Simulation summary

Within HSE12s, the (001) surface of YbBr2 (space group Pbcn) (10.8 Å film) is found to have a calculated bandgap of 4.0 eV.
Within r2SCAN, a neutral Bi vacancy defect (Vac(Bi)) (10-fold site) in orthorhombic Sr₂Bi₃ (space group Pnna) (40-atom simulation cell, Bi-rich chemical potentials) (remark: doubtful) is found to have an E_form of 1.1 eV.